Calculated properties

DFT-LDA gives Ag3 Au3 Sb2 [P-6m2] a DOS near EF (about ±0.2 eV) of 0.289 states/eV per atom.

optB88-vdW predicts that Fe1 Zn1 [Pm-3m] has a DOS near EF (about ±0.2 eV) of 1.046 states/eV per atom, a mean Fermi speed of 3.041 10⁵ m/s, a degree of spin polarisation around EF of -50.48 % and a maximum site-projected spin moment of 2.063 Bohr magnetons.

GGA-PBEsol gives C1 Ge5 Si2 [P3m1] (uniaxial strain ε = -3% along [11-20]) (remark: doubtful) a DOS near EF (about ±0.2 eV) of 0.095 states/eV per atom.

GGA-PBEsol gives In1 Li2 Sn1 [Fm-3m] (in the Li2InPb lattice) (remark: doubtful) a DOS near EF (about ±0.2 eV) of 0.321 states/eV per atom and a mean Fermi speed of 10.82 10⁵ m/s.

r²SCAN predicts that α-Zr [P6_3/mmc] ((10-10) biaxial strain, ε∥ = +3%, ε⊥ = 0) has a DOS near EF (about ±0.2 eV) of 0.906 states/eV per atom, a strain energy of 28.23 meV/atom and a half-trace of the in-plane stress tensor (compression negative) of 6.158 GPa.

DFT-LDA predicts that Ni2AgCu3 [Pm] (-1.2% biaxial strain in the (001) plane) has a DOS near EF (about ±0.2 eV) of 0.583 states/eV per atom, a strain energy of 4.027 meV/atom and a half-trace of the in-plane stress tensor (compression negative) of -4.625 GPa.

GGA-PBEsol gives Cr2 Ga1 [I4/mmm] (in the Cr2Al lattice) a DOS near EF (about ±0.2 eV) of 0.874 states/eV per atom and a mean Fermi speed of 2.691 10⁵ m/s.

PBEsol+SOC gives hexagonal close-packed Ta a DOS near EF (about ±0.2 eV) of 1.290 states/eV per atom and a mean Fermi speed of 4.670 10⁵ m/s.

LAK gives ordered Hf0.5Ti0.5N [P4/mmm] a DOS near EF (about ±0.2 eV) of 0.419 states/eV per atom and a mean Fermi speed of 7.240 10⁵ m/s.

revPBE gives ordered CdSe0.5Te0.5 [P-6m2] a DOS near EF (about ±0.2 eV) of 0.136 states/eV per atom.

LDA (VWN) gives Au1 Ir2 Mn1 [Pmm2] (in the MnCo2Au lattice) a DOS near EF (about ±0.2 eV) of 1.057 states/eV per atom, a mean Fermi speed of 1.952 10⁵ m/s, a degree of spin polarisation around EF of 1.97 % and a maximum site-projected spin moment of 2.798 Bohr magnetons.

revPBE predicts that TiAl3-type VPd3 (-2.4% equibiaxial strain in (001)) has a DOS near EF (about ±0.2 eV) of 0.753 states/eV per atom, a mean Fermi speed of 3.417 10⁵ m/s, a degree of spin polarisation around EF of 32.05 % and a maximum site-projected spin moment of 0.721 Bohr magnetons.